formula	space group	functional	result
Ti2BC	Cmcm	DFT-r2SCAN	density 4.68 g/cm³; energy above competing phases 34 meV/atom; cohesive energy 6.73 eV/atom; states at Fermi level 0.36 per eV per atom
Al2HfN3	P-3m1	DFT-r2SCAN	density 8.05 g/cm³; energy above competing phases 298 meV/atom; cohesive energy 6.08 eV/atom; states at Fermi level 0.13 per eV per atom
Bi2Ni2O5	I4/mmm	r2SCAN+U+rVV10	density 8.30 g/cm³; energy above competing phases 325 meV/atom; states at Fermi level 0.01 per eV per atom
SrMg5Ge3	P6_3/m	DFT-r2SCAN	density 3.55 g/cm³; energy above competing phases 74 meV/atom; cohesive energy 2.82 eV/atom; states at Fermi level 0.30 per eV per atom